Formula & Space group & Case & Method & Remark & Result \\
\hline
sixfold-coordinated site on the α-AlF3 (01-12) surface & - & reaction Al(NH2)2* + F* → Al vacancy + AlF(NH2)2(g) at a top Al atom (originally bonded to 6 F), lateral cell area of 1.92 nm² & HSE06-D3(BJ)//r2SCAN+rVV10 & not checked against measurements & E_des(etch product) 6.21 eV \\
SiH3SiH* + SiH3* formation from SiH3SiHSiH3* on the (210) plane of TiSi with a terminating Si layer (unit cell edges b < c < a) & - & - & r2SCAN+rVV10//rev-vdW-DF2 & not checked against measurements; an adsorbate has partly split & reaction energy with each species adsorbed separately 0.22 eV \\
amorphous In-Ga-Zn-O (In:Ga:Zn = 1:4:1) & - & Ga atom (neighbours O at 1.81, 1.86 and 1.87 Å; H at 1.63 Å; nearest metal Ga at 2.95 Å; 1.63 Å from the defect) at an O vacancy holding one H (charge +1; as H on metal; the missing O was bonded to 3 Ga and 1 Zn; nearest metals Ga at 1.8 Å, Ga at 2.0 Å, Ga at 2.4 Å, Zn at 2.6 Å and Ga at 3.6 Å) & r²SCAN & not checked against measurements; a learned potential made the glass; without the cell's charged background, about 0.2 eV higher per unit of positive charge; with the core hole its sign may differ & initial-state Ga 1s binding energy relative to the average for gallium in the defect-free film 0.28 eV; initial-state gallium 1s core-electron binding energy minus that of the same atom without the defect 0.36 eV \\
a Si vacancy with N in place of C beside it near the interface of SiO2 on the polar faces of 4H-SiC & - & 3.2 Å into the 4H-SiC from interface 1, the Si face, (0001), of 4H-SiC against SiO2 & HSE06 & one site in one model; the defect moves or rebonds away from this site; its rebonding leaves an atom further out short of a bond; a broken-symmetry spin state; this method missed its lab check & E(+3/0) − E_V in terms of the 4H-SiC valence band edge 0.37 eV \\
CuCl surface with (110) orientation & - & reaction Cu* + CH3CN(g) → Cu(CH3CN)* at a top Cu atom (originally bonded to 3 Cl), lateral cell area of 1.60 nm² & ωB97M-V//r2SCAN+rVV10 & not checked against measurements; the whole slab distorted, so it may not be the real surface & ΔE of ligand uptake -0.76 eV \\
reaction Ir(acac)3* + O* → Ir(CH3C(O)CC(CH3)O)(acac)2* + OH* on Ir(211) precovered with 5.5 O per nm² & - & 1.82 nm² cell, acac: acetylacetonate & harmonic transition-state theory on r2SCAN+rVV10//rev-vdW-DF2 & the same calculation in rev-vdW-DF2 missed its lab check on clean surfaces' barriers; the layer rearranges into a higher form than its reference, and a lower one may exist; the search may have missed a lower arrangement of the layer; may be too fast, as any rise to the separated fragments isn't counted & log10 of the forward reaction rate per site in s⁻¹ at unit coverages and 200 °C 3.9; log10 of the forward reaction rate per site in s⁻¹ at unit coverages and 300 °C 5.6; log10 of the forward reaction rate per site in s⁻¹ at unit coverages and 400 °C 6.8 \\
transition state of the gas-phase protolysis TaH3Cp2 + CH3OH → TaH3(CH3O)Cp + CpH & - & reaction path with 2S+1 = 1 & ωB97X-D3(BJ) & - & length of the forming H–C bond 1.33 angstrom; forming-bond H-C Mayer BO 0.55 \\
hydroxylated m-HfO2(-111) slab carrying 2.3 terminal OH and 2.3 bridging OH groups per square nanometre & - & reaction O-H* + GeF4 → O-GeF3* + HF (first ligand exchange), periodic cell with a 1.31 nm² cross section & RPBE//r2SCAN+rVV10 & not checked against measurements & net energy change from isolated reactants to isolated products -0.57 eV; relative energy of the adsorbed product state before desorption (separated reactants = 0) -0.83 eV; energy change on desorption of the product molecule (adsorbed → gas) 0.26 eV \\
gaseous VO2(OH) & - & name: hydroxodioxovanadium & binary-encounter-Bethe (BEB) theory on G0W0 levels//ωB97X-D3(BJ) & not checked against measurements & total electron-impact ionization cross section Q_ion(12 eV) 0.0339 Å²; total electron-impact ionization cross section Q_ion(15 eV) 0.744 Å²; total electron-impact ionization cross section Q_ion(20 eV) 2.48 Å²; total electron-impact ionization cross section Q_ion(30 eV) 4.97 Å²; total electron-impact ionization cross section Q_ion(50 eV) 7.42 Å²; total electron-impact ionization cross section Q_ion(70 eV) 8.32 Å² \\
amorphous In-Ga-Zn-O (In:Ga:Zn = 3:2:1) & - & O atom (bonded to 1 In and 2 Ga at 1.86 to 2.21 Å), sample 4, generated by quenching, no defect introduced & r²SCAN & such values missed their lab check; a learned potential made the glass & ¹⁷O quadrupole coupling C_Q (eQV_zz/h) 5.17 MHz; quadrupolar asymmetry parameter η_Q 0.25 \\
P diffusion along the (21-31) twin boundary in hcp Ru & - & - & PBEsol & the same calculation in r2SCAN missed its lab check & segregation energy, E_seg, with respect to the most stable bulk site in Ru (negative for attraction) -2.02 eV \\
MgO (magnesium oxide) & No. 225 & titanium on the magnesium site neighboring aluminum on the magnesium site (Ti_Mg–Al_Mg), charge 0, spin 3/2, about C2v symmetry, nucleus: Mg with 6 O at 2.09 to 2.33 Å, 2.95 Å from the atom with the most spin, mean of 2 alike & HSE06 & - & ²⁵Mg quadrupolar coupling constant C_Q 6.07 MHz; electric field gradient asymmetry parameter 0.18; Voronoi atomic spin population ρ 0.036 electrons; s-orbital spin population in the atom's PAW sphere 0.002 electrons; atomic p spin population ρ_p (PAW sphere) 0.002 electrons; atomic d spin population ρ_d (PAW sphere) 0.002 electrons \\